First-principles data

crystal & space group & method & result \\
\hline
La$_2$AlGe & Amm2 & r²SCAN & number of electrons in occupied 4s states per Ge atom 1.3; occupied Ge 4s band center relative to the Fermi level -8.38 eV; number of electrons in occupied 4p states per Ge atom 3.0; occupied Ge 4p band center relative to the Fermi level -2.15 eV \\
Ti$_6$PtAu & Pm$\bar{3}$ & r²SCAN & number of electrons in occupied 3d states per Ti atom 3.0; occupied Ti 3d band center relative to the Fermi level -1.27 eV; number of electrons in occupied 5d states per Pt atom 8.8; occupied Pt 5d band center relative to the Fermi level -4.12 eV; number of electrons in occupied 5d states per Au atom 9.4; occupied Au 5d band center relative to the Fermi level -5.64 eV \\
C$_5$H$_{11}$NO$_5$S & P$\bar{1}$ & r2SCAN+rVV10 & number of electrons in occupied 2p states per N atom 3.9; occupied N 2p band center relative to the valence band maximum -4.73 eV; number of electrons in occupied 3p states per S atom 1.3; occupied S 3p band center relative to the valence band maximum -7.13 eV \\
NiPd$_2$Ag & P4/mmm & r²SCAN & number of electrons in occupied 3d states per Ni atom 8.7; occupied Ni 3d band center relative to the Fermi level -2.13 eV; number of electrons in occupied 4d states per Pd atom 9.4; occupied Pd 4d band center relative to the Fermi level -2.72 eV; number of electrons in occupied 4d states per Ag atom 9.8; occupied Ag 4d band center relative to the Fermi level -4.43 eV \\